DFT results

At the r2SCAN meta-GGA level, an O atom (bonded to 1 Ga and 2 Zn; 3.06 Å from the defect) at an O vacancy (charge 0; the missing O was bonded to 1 In, 1 Ga and 1 Zn; nearest metals Zn at 1.4 Å, Ga at 1.7 Å, In at 1.9 Å, Zn at 2.8 Å and Zn at 3.4 Å) in amorphous InGaZnO4 of low density (5.53 g/cm³) (remark: such values missed their lab check; a learned potential made the glass) shows a C_Q(¹⁷O) of 4.63 MHz and an asymmetry ηQ of the quadrupole coupling tensor of 0.54.